DFT results

Crystal & System & Method & Remark & Isotropic hyperfine parameter a(⁶⁹Ga) [MHz] & ⁶⁹Ga anisotropic hyperfine parameter b (A∥ = a + 2b) [MHz] \\
\hline
zinc-blende GaP & substitutional S impurity at the P site complexed with a substitutional N impurity at the P site, charge 0, spin 1/2, about Cs symmetry, nucleus: Ga with 4 P at 2.36 to 2.37 Å, 7.33 Å from the atom with the most spin & r²SCAN on HSE06 geometries & this charge is never the stable one; rough, as it's sensitive to the k-mesh; the isotropic part lacks core polarization; in a test radical the isotropic part was over 25% off the all-electron value & 95.2 & 2.42 \\